Calculated properties

Within r2SCAN, a (111) film of Fr2WBr6 (about 12 Å thick (on the ordered crystal's own axes), with I for the outermost Br) is found to have a density of states within about 0.2 eV of the Fermi level of 1.215 states/eV per atom.
Within r2SCAN+rVV10, a Bi-on-Co substitution (BiCo) in Co4B6O13 in I-43m, No. 217 (1 in 8) (remark: not the ground state) is found to have a net spin moment of the cell of 20 μB and a largest spin moment on one atom of 2.564 μB.
Within r2SCAN+rVV10, a vanadium-on-W substitution (next to 6 Se) in W3MoSe3Te5 in P3m1, No. 156 (1 in 9) is found to have a substitution energy of -0.6 eV.
FeB-type ZrGe was studied in r2SCAN, where its density of states within about 0.4 eV of the Fermi level equals 0.291 states/eV per atom.